Computed values

r2SCAN meta-GGA run on TaAsO5 (P4/n), (100) surface, 10.0 Å film finished: computed smallest direct gap = 2.976 eV
DFT (PBEsol) run on GaAl3PSb3 (R3m) finished: density of states within about 0.4 eV of the Fermi level = 0.063 states/eV per atom
DFT (PBEsol) run on Cu4AlGa3Se2Te6 (P1) finished: energy of mixing from Cu2Ga2SeTe3 and Cu2Al2SeTe3 in the Cm structure = 0.703 meV/atom
r²SCAN+D3(BJ)-ATM run on sodium lanthanum titanate (NaLaTi2O6) (Pmn21), neutral interstitial Li, 40-atom cell (remark: doubtful) finished: net spin moment of the cell = 0.407 μB, largest spin moment on one atom = 0.054 μB
r2SCAN meta-GGA run on Zr2Ir6B (P4/mmm) finished: lattice constant a = 4.081 Å, lattice constant c = 7.967 Å
optB86b-vdW run on dichromium triselenide (Cr2Se3) (P-31c), Ni incorporated on the Cr sublattice (site 2 of 3), 1 in 16 (remark: doubtful) finished: density of states within about 0.4 eV of the Fermi level = 0.437 states/eV per atom, net spin moment of the cell = 42.14 μB, largest spin moment on one atom = 3.018 μB
r2SCAN meta-GGA run on Ti2C (Fd-3m), S substituting for C, 6.25% S finished: lattice constant a = 8.673 Å, mean distance from the doped site to its 6 nearest neighbours = 2.301 Å, change in volume per atom = 1.579 %
r²SCAN+rVV10 run on cesium aluminum chloride (CsAlCl4) (Pnma), (100) slab, 11.6 Å film finished: surface energy = 0.19 J/m2
HISS run on magnesium carbodiimide (MgCN2) (R-3m), (10-10) slab, 4.7 Å film finished: ionization energy = 4.78 eV
DFT (PBEsol) run on Cd3Se2Te(010) surface (Imm2), 13.2 Å film finished: surface energy = 0.34 J/m2
r2SCAN meta-GGA run on HfRhNi2 (P4/mmm), Pd incorporated on the Rh sublattice, 1 in 8 finished: substitution energy = 0.12 eV
BEEF-vdW run on LaCo2Ga5(010) surface (Immm), 13.7 Å film (remark: doubtful: it includes the strain energy of another functional's geometry) finished: surface energy = 1.20 J/m2
DFT (PBEsol) run on Co2PtRh12 (I4/m) finished: formation energy = 0.02 eV/atom
DFT (PBEsol) run on Ba2Ir2BGe2(010) surface (C2/m), 8.6 Å film finished: surface energy = 1.19 J/m2
r2SCAN meta-GGA run on In3Sn(111) surface (Pm-3m), 5.4 Å film finished: surface energy = 0.34 J/m2
r2SCAN meta-GGA run on UCu5 (F-43m), neutral vacant U site, 24-atom cell (remark: doubtful: the cells may be in different spin or electronic states, so their differences needn't come from the stated change) finished: net spin moment of the cell = 7.084 μB
DFT (PBEsol) run on Rh3Ni3Cu2Al8 (P4/mmm) finished: density of states within about 0.4 eV of the Fermi level = 0.386 states/eV per atom
PBEsol+DMFT run on CaMnRhP2(100) surface (I-4m2), 5.9 Å film finished: largest lasting moment of a d shell in the paramagnet = 2.811 μB, largest instantaneous moment of a d shell = 3.100 μB
r²SCAN+SOC run on ScZr2Au6(010) surface (C2/m), 23.0 Å film finished: work function = 4.48 eV
mBEEF run on AgInTiS3(010) surface (Cmcm), 15.1 Å film finished: electron affinity = 4.41 eV
r2SCAN meta-GGA run on TiTa2Si2(100) surface (P4/mbm), 13.2 Å film finished: work function = 4.28 eV
r2SCAN meta-GGA run on ScHf5N6 (C2/m), neutral Sc on the Hf site (site 1 of 3), 36-atom cell, from the pure elements (remark: doubtful) finished: formation energy = -1.05 eV
LAK run on CdGeTeO6 (P312), neutral Te self-interstitial, 27-atom cell finished: computed widest gap near the Fermi level = 2.430 eV, computed gap between filled and empty levels = 2.430 eV
r2SCAN meta-GGA run on Ta3W2Mo4 (P-3m1), neutral vacant Mo site (next to 4 Ta and 4 W), 36-atom cell, from the pure elements finished: formation energy = 3.84 eV
r2SCAN meta-GGA run on ZrRhAs (P-62m), (10-10) surface, 22.9 Å film (remark: doubtful: the cell's symmetry or starting geometry may have kept it from a lower structure) finished: work function = 3.51 eV
HISS run on NiAgCu2(11-20) surface (R3m), 3.9 Å film (remark: doubtful) finished: work function = 4.15 eV
r²SCAN+D3(BJ) run on ZrGeSSe3 (Cmc21), Sc incorporated on the Zr sublattice, 1 in 6 finished: substitution energy = 0.48 eV
optPBE-vdW run on Sc3Rh(010) surface (Pnma), 4.2 Å film finished: work function = 2.99 eV
PET-OMat-S (machine-learned potential) run on Hf3V2Se9Te (P3m1), Ga incorporated on the vanadium sublattice (next to 6 Se), 1 in 6 (remark: doubtful: it includes the strain energy of another functional's geometry) finished: substitution energy = 0.99 eV
r2SCAN meta-GGA run on LaZnAsN (P63mc), neutral vacant N site, 32-atom cell, from the pure elements finished: formation energy = -1.18 eV
r2SCAN meta-GGA run on Sc6InN7 (I4/mmm) finished: computed widest gap near the Fermi level = 0.495 eV, computed gap between filled and empty levels = 0.495 eV
r2SCAN meta-GGA run on Al2GeS (I-42d), (110) surface, 3.9 Å film finished: surface energy = 0.59 J/m2